DFT results

When Ti2CoAl5 [P4/mmm] is calculated with DFT (PBEsol), the frequency of the lowest Γ-point optical mode (negative values denote imaginary frequencies) is 143.0 cm⁻¹.
We ran PET-OMAD-S (machine-learned potential) on gold diantimonide (AuSb2) [Fm-3m] and found that its frequency of the lowest Γ-point optical mode (negative values denote imaginary frequencies) is 86.08 cm⁻¹.
When Ba2Cu2Te2Se [C2/m] is calculated with PET-OMat-S (machine-learned potential), the frequency of the lowest Γ-point optical mode (negative values denote imaginary frequencies) is 30.15 cm⁻¹.
We ran EAM (force field) on Pt7Ag [Fm-3m] and found that its frequency of the lowest Γ-point optical mode (negative values denote imaginary frequencies) is 68.96 cm⁻¹.
We ran MACE-MPA-0 (machine-learned potential) on TiVNb16 [C2/m] and found that its frequency of the lowest Γ-point optical mode (negative values denote imaginary frequencies) is 102.3 cm⁻¹.
We ran PET-MAD-S 1.6 (machine-learned potential) on Cd4ZnS5 [I-4m2] and found that its frequency of the lowest Γ-point optical mode (negative values denote imaginary frequencies) is 40.47 cm⁻¹.
We ran MACE-MPA-0 (machine-learned potential) on ZrTi5S8 [Cmmm] and found that its frequency of the lowest Γ-point optical mode (negative values denote imaginary frequencies) is -60.95 cm⁻¹.
When Ge2SnSSe2 [Imm2] is calculated with PET-OMat-S (machine-learned potential), the frequency of the lowest Γ-point optical mode (negative values denote imaginary frequencies) is -128.0 cm⁻¹.
We ran HSEsol on YNb2Al4 [I4/mmm] and found that its frequency of the lowest Γ-point optical mode (negative values denote imaginary frequencies) is 136.7 cm⁻¹.
We ran DFT (PBEsol) on Nb6GaBi [Pm-3] and found that its frequency of the lowest Γ-point optical mode (negative values denote imaginary frequencies) is 30.66 cm⁻¹.
When W3Ti2Si2C7 [R3m] is calculated with PET-OMat-S (machine-learned potential), the frequency of the lowest Γ-point optical mode (negative values denote imaginary frequencies) is 28.36 cm⁻¹.
When PbCoS2 [P4/nmm] is calculated with PET-OMat-S (machine-learned potential), the frequency of the lowest Γ-point optical mode (negative values denote imaginary frequencies) is -48.63 cm⁻¹.
We ran MACE-MPA-0 (machine-learned potential) on Fe2PdNi5 [Pbam] and found that its frequency of the lowest Γ-point optical mode (negative values denote imaginary frequencies) is 78.43 cm⁻¹.
When cubic lanthanum scandate is calculated with DFT (PBEsol), the frequency of the lowest Γ-point optical mode (negative values denote imaginary frequencies) is -159.3 cm⁻¹.
When CaFe2C2 [I4/mmm] is calculated with PET-OMat-S (machine-learned potential), the frequency of the lowest Γ-point optical mode (negative values denote imaginary frequencies) is 117.2 cm⁻¹.
When Na3CrH6 [C2/m] is calculated with DFT (PBEsol), the frequency of the lowest Γ-point optical mode (negative values denote imaginary frequencies) is 99.62 cm⁻¹.
We ran PET-MAD-S 1.6 (machine-learned potential) on CaAlBr6 [Fm-3m] and found that its frequency of the lowest Γ-point optical mode (negative values denote imaginary frequencies) is -30.79 cm⁻¹.
We ran rVV10 on HfTiSe2Te2 [Cm] and found that its frequency of the lowest Γ-point optical mode (negative values denote imaginary frequencies) is 66.20 cm⁻¹.
We ran PET-OMat-S (machine-learned potential) on Nb6Mo5Al [Immm] and found that its frequency of the lowest Γ-point optical mode (negative values denote imaginary frequencies) is 129.8 cm⁻¹.
When Al2SnS [I-42d] is calculated with SevenNet-0 (machine-learned potential), the frequency of the lowest Γ-point optical mode (negative values denote imaginary frequencies) is 51.57 cm⁻¹.
When Cr2ZnN [P63/mmc] is calculated with hybrid DFT (HSE06), the frequency of the lowest Γ-point optical mode (negative values denote imaginary frequencies) is 84.45 cm⁻¹.
We ran PET-OMAD-S (machine-learned potential) on rorisite (CaFCl) [P4/nmm] (+2.4% biaxial strain in the (001) plane) and found that its frequency of the lowest Γ-point optical mode (negative values denote imaginary frequencies) is 120.8 cm⁻¹.
When CsTaBr3 [P63/mmc] is calculated with PET-MAD-S 1.6 (machine-learned potential), the frequency of the lowest Γ-point optical mode (negative values denote imaginary frequencies) is -53.41 cm⁻¹.
We ran PET-OMat-S (machine-learned potential) on GePbC2 [P3m1] and found that its frequency of the lowest Γ-point optical mode (negative values denote imaginary frequencies) is -33.47 cm⁻¹.
We ran DFT (PBEsol) on Ag3TaSeTe3 [R3m] and found that its frequency of the lowest Γ-point optical mode (negative values denote imaginary frequencies) is 32.13 cm⁻¹.
When V5W2 [R-3m] is calculated with DFT (PBEsol), the frequency of the lowest Γ-point optical mode (negative values denote imaginary frequencies) is 139.1 cm⁻¹.
We ran rVV10 on C8H12 [C2/c] and found that its frequency of the lowest Γ-point optical mode (negative values denote imaginary frequencies) is 58.99 cm⁻¹.
We ran MACE-MPA-0 (machine-learned potential) on Zr2PdAuGa4 [Amm2] and found that its frequency of the lowest Γ-point optical mode (negative values denote imaginary frequencies) is 68.58 cm⁻¹.
We ran SevenNet-l3i5 (machine-learned potential) on EuCuSCl [P4/nmm] and found that its frequency of the lowest Γ-point optical mode (negative values denote imaginary frequencies) is 13.82 cm⁻¹.
When InBiO2 [C2/c] is calculated with MACE-MPA-0 (machine-learned potential), the frequency of the lowest Γ-point optical mode (negative values denote imaginary frequencies) is -35.04 cm⁻¹.
When Ni2AgAl4 [R3m] is calculated with EAM (force field) (remark: doubtful: it relaxed to a cell whose proportions differ from the given one's by over 8%), the frequency of the lowest Γ-point optical mode (negative values denote imaginary frequencies) is 43.67 cm⁻¹.
When Y3Tl [Pm-3m] (+1.5% (111) biaxial strain, out-of-plane dimension fixed) is calculated with DFT (r2SCAN), the frequency of the lowest Γ-point optical mode (negative values denote imaginary frequencies) is 74.87 cm⁻¹.